We ran DFT (r2SCAN) on CaLaAgSe3 [P21/m, No. 11] (on the lattice of CaLaAgTe3) and found that its mean distance to the nearest neighbour is 2.928 Å and its mean distance from the Se site to its first shell of neighbours is 3.079 Å. We ran r2SCAN-L on Nb2Rh2BiSb [P-4m2, No. 115] (remark: doubtful) and found that its volume is 20.5 Å³ per atom. We ran DFT (r2SCAN) on Ta2SiB [P63/mmc, No. 194] and found that its resistivity from phonons at 300 K (in the basal plane) is 32.27 μΩ cm, its resistivity from phonons at 300 K (along c) is 8.585 μΩ cm, its electron-phonon coupling constant λ is 0.368 and its electrons' mean free path at 300 K is 8.040 nm. We ran MACE-MPA-0 (machine-learned potential) on Sr2CaPbTe4 [P2/m, No. 10] (remark: without LO-TO splitting) and found that its highest zone-center phonon is 162 cm⁻¹. When ZrNbCGa [P-3m1, No. 164] is calculated with PET-MAD-S 1.6 (machine-learned potential), the formation energy is -0.73 eV per atom. When CaZnSi2N4 [I-4, No. 82] is calculated with PBEsol on HSE06 bands with spin–orbit coupling, the electron mobility at 300 K (mean over directions) is 156.2 cm²/(V s), the electron mobility at 300 K (in the basal plane) is 168.8 cm²/(V s) and the electron mobility at 300 K (along c) is 131.0 cm²/(V s). When Sc2PdAg [P4/mmm, No. 123] is calculated with hybrid DFT (HSE06), the volume is 19.1 Å³ per atom. We ran HSE06+D3(BJ) on Sn5SiAs6 [Cm, No. 8] and found that its electron effective mass is 0.12 electron masses. When Ga2AlP2Bi [Imm2, No. 44] is calculated with hybrid DFT (HSE06) (remark: doubtful), the computed smallest direct gap is 0.804 eV. We ran hybrid DFT (HSE06) on YAuP2 [I-4m2, No. 119] (on the lattice of YNiP2) and found that its computed band gap is 0.00 eV. We ran DFT (r2SCAN) on Zr2VAlN2 [Imm2, No. 44] (remark: doubtful: the average over energy may be far from the value at the Fermi level itself, and can even change the other way) and found that its density of states within about 0.2 eV of the Fermi level is 0.633 states/eV per atom. When MgCd3Zn3S7 [R3m, No. 160] (on the lattice of MgCd3Zn3Se7) is calculated with hybrid DFT (HSE06), the computed smallest direct gap is 2.178 eV. We ran PET-OMAD-S (machine-learned potential) on In7N3As3Sb [Imm2] (remark: without LO-TO splitting) and found that its highest zone-center phonon is 478 cm⁻¹. When Ru2Al3 [P-3m1, No. 164] is calculated with r2SCAN-L, the volume is 15.4 Å³ per atom. When ordered Rb0.5Cs0.5ScSe2 [P-6m2, No. 187] (on the lattice of RbCsSc2S4) is calculated with DFT (r2SCAN) (remark: without LO-TO splitting), the highest zone-center phonon is 324 cm⁻¹. When BaCaAg2P2 [P-3m1] is calculated with r2SCAN-L, the computed band gap is 0.34 eV. We ran DFT-PBEsol on YScO4 [Cm, No. 8] (-1% biaxial strain in the (010) plane) and found that its computed band gap is 3.60 eV. When Rb2MoF4Br2 [I4/mmm] is calculated with DFT (r2SCAN), the formation energy is -2.45 eV per atom. When OsTlCl6 [R-3m, No. 166] is calculated with DFT-PBEsol, the elastic Debye temperature is 116.9 K. When Au2AgNiIn2 [C2, No. 5] (+2% biaxial strain in the (010) plane) is calculated with DFT (r2SCAN), the lowest optical phonon at the zone centre (negative if imaginary) is 34.13 cm⁻¹. We ran DFT-PBEsol on CuGaSiSe4 [I-4, No. 82] and found that its bulk modulus is 44 GPa. We ran SevenNet-0 (machine-learned potential) on Ba3Sr [P-6m2] (remark: without LO-TO splitting) and found that its highest zone-center phonon is 71 cm⁻¹. We ran PET-OMat-S (machine-learned potential) on Fe3GeAl2 [P4/mmm, No. 123] and found that its volume is 11.9 Å³ per atom. We ran PET-MAD-S 1.6 (machine-learned potential) on Cu2SnTe3 [Imm2, No. 44] (+1.6% biaxial strain in the (001) plane, other dimensions held) (remark: without LO-TO splitting) and found that its highest zone-center phonon is 177 cm⁻¹. When Cu4As [I4/m, No. 87] (+2.4% uniaxial strain along [110], other dimensions held) is calculated with DFT (r2SCAN), the lowest optical phonon at the zone centre (negative if imaginary) is 101.6 cm⁻¹. We ran r2SCANh on Al4N3P [Pm, No. 6] and found that its computed smallest direct gap is 1.619 eV. When AgSc2AsSe2 [I-4m2, No. 119] (on the lattice of AgGa2AsSe2) is calculated with DFT (r2SCAN), the lowest optical phonon at the zone centre (negative if imaginary) is -45.73 cm⁻¹, the mean electronic relative permittivity is 7.492 and the long-wavelength refractive index (mean over directions) is 2.737. When Cs2CuPbF6 [Fm-3m, No. 225] (on the lattice of Cs2AgPbF6) is calculated with TM (remark: doubtful: the cell isn't fully relaxed), the density of states within about 0.2 eV of the Fermi level is 0.388 states/eV per atom, the spin polarisation near the Fermi level is -99.97 % and the largest spin moment on one atom is 0.709 μB. We ran DFT-PBEsol on LiN3 (lithium azide) [I4/mcm, No. 140] and found that its hole mass (harmonic mean over directions) is 1.281 m_e. We ran hybrid DFT (HSE06) on LaRuIrB2 [I-4m2, No. 119] and found that its density of states within about 0.2 eV of the Fermi level is 0.157 states/eV per atom, its shear modulus (Hill average) is 80.77 GPa, its Young's modulus (Hill average) is 201.7 GPa, its elastic constant C11 is 352.6 GPa, its elastic constant C12 is 95.11 GPa and its elastic constant C13 is 46.73 GPa. When ordered Cs0.5Rb0.5H2As [Pm, No. 6] is calculated with DFT (r2SCAN), the electron effective mass is 0.36 electron masses. When BiGaF6 [R-3, No. 148] is calculated with DFT-PBEsol, the bulk modulus is 13 GPa.